Compound, Space group, Functional, CBM effective mass [mₑ]
Fr2ReCl6, "Fm-3m, No. 225", r2SCAN+rVV10, 3.30
Li2Cu2PaTe4, "C2/m, No. 12", r2SCAN+rVV10, 5.60
AcCoTcO6, "P312, No. 149", r2SCAN+U, 7.30
Mg2V2O7, P-1, r2SCAN meta-GGA, 12.00
Ra(OH)2·H2O, "Pmc2_1, No. 26", r2SCAN+rVV10, 0.42
Na6PbBr8, "Fm-3m, No. 225", r2SCAN+rVV10, 0.66
RbKEu2As2, "P4mm, No. 99", r2SCAN+rVV10, 0.80
KTl2NdI6, R3, r2SCAN+rVV10, 3.10
BaGe2O5 (barium digermanate), "Cmce, No. 64", r2SCAN meta-GGA, 0.33
C7H7ClN2S, "P-1, No. 2", r2SCAN+rVV10, 5.30
pyrochlore bismuth platinate, -, r2SCAN meta-GGA, 1.30
CdS6I2, "C2/m, No. 12", r2SCAN+rVV10, 0.64
Mn4FeO8, "C2/m, No. 12", r2SCAN+U, 0.93
Ag2ScAlTe4, "I-4, No. 82", r2SCAN+rVV10, 0.88
Co3AsO8, C2/m, r2SCAN+U, 4.00
LiBe2AlTe4, I-42m, r2SCAN+rVV10, 0.51